First-principles data

When D022 NbAl$_{3}$ (-1.5% strain applied along the [100] axis) is calculated with r2SCAN (remark: without LO-TO splitting), the highest optical phonon frequency at Γ is 373 1/cm.